Cu₄Pd₂Pt₃ (C2/m); r²SCAN; average interband contribution to Im(ε) in the 800–2500 nm range 59
Mo₄O₁₁Y₄ (Pbam); HSE; calculated band gap 1.02 eV